formula	case	theory	remark	C_Q(⁶⁷Zn) [MHz]
a-InGaZnO4	Zn atom (bonded to 5 O; 2.44 Å from the defect) at interstitial H (charge -1; as a hydroxyl; nearest metals Ga at 2.3 Å, Ga at 2.4 Å, Zn at 2.4 Å, In at 2.6 Å and Zn at 2.7 Å)	LAK on r2SCAN geometries	such values missed their lab check; a learned potential made the glass; it may ionize in a larger cell; metals trap two of the electrons, and in HSE06 such forms are almost never as stable as charge +1; includes a lasting rearrangement of the glass	22.2